DFT results

crystal & space group & case & functional & remark & result \\
\hline
Bi3Te2Se2 & C2/m & - & HSE03 & - & DOS near E$_F$ (about ±0.4 eV) 0.334 states/eV per atom \\
CuI$_3$ & P-1 & O$_{\mathrm{i}}^{×}$ center, copper-rich, 32 atoms/cell & SCAN+rVV10 & doubtful: it includes the strain energy of another functional's geometry & formation enthalpy -0.06 eV \\
In$_5$AlAs$_6$ & P3m1 & As$_{\mathrm{In}}^{×}$ center (site 5 of 5), 36 atoms per supercell & DFT (r2SCAN) & - & calculated gap between the highest occupied and lowest unoccupied levels 0.063 eV \\
Sc4RhNi2Zn & R-3m & Ag substituting for Rh, 1 in 4 & r2SCAN+rVV10 & - & DOS near E$_F$ (about ±0.4 eV) 0.635 states/eV per atom \\
Sn$_2$Si$_3$GeSe$_{12}$ & P1 & - & DFT (r2SCAN) & - & average volume per atom 28.4 Å^3/atom \\
AmOCl (americium oxychloride) & P4/nmm & (101) face, 10.2 Å thick film & DFT (r2SCAN) & doubtful & DOS near E$_F$ (about ±0.2 eV) 0.285 states/eV per atom; spin polarization near the Fermi level 100 % \\
TiCoGe & P31m & Si$_{\mathrm{Ge}}$ center (next to 6 Co and 3 Ti), 1/9 substitution & N12 & - & DOS near E$_F$ (about ±0.4 eV) 0.838 states/eV per atom; spin polarization near the Fermi level 1.16 %; total spin moment per cell 0.624 μB; maximum atom-resolved spin moment 0.088 μB \\
MgZn$_2$O$_3$ & Pm & V$_{\mathrm{Mg}}^{×}$ center (site 2 of 2), 24 atoms per supercell & DFT (r2SCAN) & - & mean outward NN displacement Δr around the defect 0.203 Å; largest atomic shift in the host crystal 0.239 Å \\
(10-11) Mo$_2$Al surface & P-3m1 & 6.6 Å thick film & hybrid DFT (HSE06) & doubtful: it includes the strain energy of another functional's geometry & surface energy per unit area 2.64 J/m² \\
(11-20) HgZn$_4$Se$_2$Te$_3$ surface & R3m & 6.3 Å thick film & AM05 & - & CBM depth below vacuum 3.41 eV \\
(11-20) K$_2$Pb$_2$AsSb surface & P3m1 & 4.4 Å thick film & hybrid DFT (HSE06) & - & ionization potential (IP) 2.76 eV \\
(100) RhNi$_3$ surface & I4/mmm & 5.3 Å thick film & HSEsol & doubtful: it includes the strain energy of another functional's geometry & surface energy per unit area 2.13 J/m² \\
HgZnS$_2$ & - & thin (100)-oriented layer, thickness t ≈ 10 Å (ordered-cell indices), Se substitution at the outermost S sites & hybrid DFT (HSE06) & - & CBM depth below vacuum 4.03 eV \\
AgIn6Au5Sn3 & P1 & Ga substituting for In (site 1 of 6), 1 in 12 & DFT (PBEsol) & - & DOS near E$_F$ (about ±0.4 eV) 0.341 states/eV per atom \\
MgCd$_4$Se$_5$ & I-4 & - & DFT (PBEsol) & - & directionally averaged hole effective mass (harmonic mean) 0.223 m_e; modulus of rigidity (Hill average) 15.24 GPa; Young's modulus (Voigt–Reuss–Hill average) 41.57 GPa; elastic tensor component C$_{11}$ 67.35 GPa; elastic tensor component C$_{12}$ 40.29 GPa \\
Hf3ZrTiSe9Cl & - & sheet, middle pair & hybrid DFT (HSE06) & - & work function Φ 4.84 eV \\